Compound & Space group & System & Method & Average DOS within approximately ±0.2 eV of the Fermi level [states/eV per atom] \\
\hline
tetragonal Bi$_{2}$Se$_{2}$Te & I4/mmm, #139 & - & r2SCAN & 0.293 \\
trigonal Ge$_{3}$SSe$_{3}$Te$_{2}$ & P3m1, #156 & (0001) in-plane biaxial strain of -3.6%, no out-of-plane cell relaxation & mBEEF & 0.460 \\